Calculated properties

Formula; Space group; Functional; Remark; Result; measured
cubic LiMg2Ga; Fm-3m; phonons alone in r2SCAN, at 300 K; -; mean free path of electrons at 300 K in r2SCAN 10.8 nm; -
orthorhombic Sc2Mo3Ge4; Pnma; DFT-r2SCAN; -; volume 16.5 Å³ per atom; -
monoclinic ZrIBr; P2_1/m; r2SCAN+rVV10; -; energy above competing phases 31 meV/atom; -
monoclinic Al2HfO5; P2/m; DD-r2SCANH with spin-orbit coupling; -; theoretical band gap 6.95 eV; -
cubic Sc3SnC; Pm-3m; r2SCAN, for the best-conducting or the mean polarisation; -; "photon energy at which transitions between bands give an ε2 of 1 for the best-conducting or the mean polarisation 0.90 eV; energy of the lowest plasmon for the best-conducting or the mean polarisation 0.65 eV"; -
tetragonal Os2O5Cl2; I4/mmm; r2SCAN, for the best-conducting or the mean polarisation; -; energy of the lowest plasmon for the best-conducting or the mean polarisation 1.73 eV; -
orthorhombic NaAuSn; Pnma; r2SCAN with the coupling to phonons; -; Sommerfeld coefficient γ in r2SCAN 2.25 mJ/(mol K²); -
tetragonal Sc2TcZn; P4/mmm; phonons alone in r2SCAN, at 300 K; -; mean free path of electrons at 300 K in r2SCAN 3.3 nm; -
Ta2WCN2; P3m1; DFT-r2SCAN; -; formation energy -0.89 eV per atom; -
orthorhombic NaLiUO4; Pnma; DFT-r2SCAN; without LO-TO splitting; highest zone-center phonon 785 cm⁻¹; -
cubic ZrIrSn; F-43m; PET-OMAD, Reuss's bound at 300 K (on a structure that the potential relaxed and DFT didn't); -; Reuss bulk modulus at 300 K by a learned potential 137 GPa; -
AgNbO3; R3c; DFT-r2SCAN; -; "density 6.73 g/cm³; energy above competing phases 15 meV/atom; cohesive energy 5.64 eV/atom"; AgNbO3 (perovskite type): density 6.782 g/cm³ (X-ray cell volume)
PbFCl-type CaIF; -; the Bethe-Salpeter equation (on r2SCAN's bands); -; "binding energy of the lowest singlet exciton by the Bethe-Salpeter equation 0.660 eV; height of the first bright exciton above the lowest singlet 103 meV; total oscillator strength of the first bright exciton 7.61 per nm³; height of the lowest singlet exciton above the lowest triplet 136.7 meV"; -
cubic PbSb; Pm-3m; DFT-r2SCAN; -; "density 9.27 g/cm³; energy above competing phases 198 meV/atom; cohesive energy 2.53 eV/atom; states at Fermi level 0.59 per eV per atom"; -
tetragonal In2Sb; I4/mmm; DFT (LDA); -; magnetic moment 0.00 μB per atom; -
monoclinic Rb2Y2W3O13; C2/c; r2SCAN, of the electrons alone, at long wavelengths; -; "refractive index 1.651; birefringence 0.098"; -